DFT results

At the rev-vdW-DF2 level, CH₃Cl on Cu(111) shows a shortest Cl-Cu distance (adsorbate Cl, surface Cu) of 2.62 Å, a C–H bond length in the adsorbate of 1.09 Å and a C–Cl bond length in the adsorbate of 1.81 Å.